Simulation summary

crystal	symmetry	case	theory	remark	result
Zr₄Ru	#87	-	PET-OMAD-S (machine-learned potential)	-	bulk modulus B0 103 GPa
HfNi2Cu	I4/mmm	(100) surface, 3.8 Å film	HSE06 hybrid DFT	-	WF 3.9 eV
K3Cd3OCl8	P1	close pair	DD-r²SCANH	doubtful	calculated widest DOS gap near the Fermi level EF 3.797 eV
InBiS₂ (010) surface	#12	7.4 Å thick film	r²SCAN+SOC	-	ionisation energy 5.0 eV
La₆P₅S	#12	-	HSE06 hybrid DFT	-	D(E) averaged from about 0.4 eV below to about 0.4 eV above EF 0.169 states/eV per atom
Zr₂CoGe (001) surface	#11	6.9 Å thick film	DFT (PBEsol)	-	D(E) averaged from about 0.2 eV below to about 0.2 eV above EF 0.984 states/eV per atom
YNi2Al2	I4/mmm	-	DFT-LDA	-	D(E) averaged from about 0.2 eV below to about 0.2 eV above EF 0.834 states/eV per atom
CuGa₂AsSe₂	#36	-	HSEsol	-	calculated band-gap energy 0.8 eV
In5N2PAs2	R3m	-	r²SCAN+SOC	-	D(E) averaged from about 0.2 eV below to about 0.2 eV above EF 0.076 states/eV per atom
Cu₂NiZnTe₄	#121	-	r2SCAN meta-GGA	-	lattice constant a 5.871 Å; c-axis length 11.73 Å
Y₂PdAg	#225	-	PET-OMAD-S (machine-learned potential)	-	bulk modulus B0 83 GPa
Ba₃GaO₅	#140	-	r²SCAN+rVV10	-	D(E) averaged from about 0.4 eV below to about 0.4 eV above EF 1.017 states/eV per atom
3R-GaSe	-	Mo_{Se} (site 2 of 2), 1/14 substitution	r²SCAN+rVV10	doubtful: the moment doesn't fit the electron count, so bands are partly filled on this k-mesh	cell spin magnetic moment 2.458 μ_B; maximum spin magnetic moment on a single atom 2.166 μ_B
In₄Al₃P₆As	#160	Ge_{In} (site 1 of 4), 1/12 substitution	HSE06 hybrid DFT	doubtful	cell spin magnetic moment 0.500 μ_B; maximum spin magnetic moment on a single atom 0.068 μ_B
Sr₃As₂ (010) surface	#71	11.9 Å thick film	HSE06 hybrid DFT	-	ionisation energy 3.3 eV
IrPTe (010) surface	#29	6.1 Å thick film	HISS	-	CBM depth below vacuum 4.0 eV